formula, space group, system, theory, result
orthorhombic TiTaSi2, Cmmm, +1.6% biaxial (010) strain at constant perpendicular cell length, LDA, average nearest-neighbor distance ⟨dNN⟩ 2.582 Å; minimum first-shell distance around Si 2.564 Å; longest Si–neighbour distance in the first coordination sphere 2.952 Å
monoclinic NiTiZr2Si4, Pm, -4.5% biaxial (100) strain at constant perpendicular cell length, PBE, average nearest-neighbor distance ⟨dNN⟩ 2.445 Å; minimum first-shell distance around Ni 2.345 Å; longest Ni–neighbour distance in the first coordination sphere 2.412 Å
monoclinic NbCrS2Se2, P2/m, "uniaxially strained by +2.4% along [010], zero transverse strain", rev-vdW-DF2, average nearest-neighbor distance ⟨dNN⟩ 2.439 Å; minimum first-shell distance around Se 2.509 Å; longest Se–neighbour distance in the first coordination sphere 2.608 Å
trigonal Al3In5N8, P3m1, +1.6% biaxial (0001) strain at constant perpendicular cell length, PBE, average nearest-neighbor distance ⟨dNN⟩ 2.035 Å; minimum first-shell distance around N 1.891 Å; longest N–neighbour distance in the first coordination sphere 2.222 Å
ScAlN2, P4/mmm, "+2.4% biaxial strain in the (100) plane, other dimensions held", PBEsol, average nearest-neighbor distance ⟨dNN⟩ 2.173 Å; minimum first-shell distance around Al 2.173 Å; longest Al–neighbour distance in the first coordination sphere 2.209 Å
trigonal PtZrS2Se2, P3m1, sheared by +0.75% between the [0001] and [1-100] axes, PBE+D3(BJ), average nearest-neighbor distance ⟨dNN⟩ 2.535 Å; minimum first-shell distance around Pt 2.505 Å; longest Pt–neighbour distance in the first coordination sphere 2.509 Å
Sb2SeTe2, -, "sheet, +1% biaxial strain in its plane", PBE, average nearest-neighbor distance ⟨dNN⟩ 2.985 Å; vertical distance between the top and bottom atoms 7.215 Å; minimum first-shell distance around Te 3.017 Å; longest Te–neighbour distance in the first coordination sphere 3.192 Å
orthorhombic VTa3O10, Amm2, +1.6% biaxial (001) strain at constant perpendicular cell length, r2SCAN, average nearest-neighbor distance ⟨dNN⟩ 1.819 Å; minimum first-shell distance around Ta 1.851 Å; longest Ta–neighbour distance in the first coordination sphere 2.034 Å
orthorhombic NiPtPdRu, Pmmm, in the RuCoPtNi lattice, PBEsol, average nearest-neighbor distance ⟨dNN⟩ 2.559 Å; mean bond length between the Pd site and its 12 nearest neighbours 2.599 Å
orthorhombic NiFeB2, Amm2, sheared by +2.25% between the [001] and [010] axes, PBEsol, average nearest-neighbor distance ⟨dNN⟩ 1.951 Å; minimum first-shell distance around Ni 2.069 Å; longest Ni–neighbour distance in the first coordination sphere 2.142 Å
monoclinic Al5P2As3, Cm, in the Ga5P2As3 lattice, PBEsol, average nearest-neighbor distance ⟨dNN⟩ 2.394 Å; mean bond length between the Al site and its 4 nearest neighbours 2.412 Å
tetragonal Al5CuMoTa, P4/mmm, -3% biaxial (001) strain at constant perpendicular cell length, r2SCAN, average nearest-neighbor distance ⟨dNN⟩ 2.597 Å; minimum first-shell distance around Ta 2.597 Å; longest Ta–neighbour distance in the first coordination sphere 2.869 Å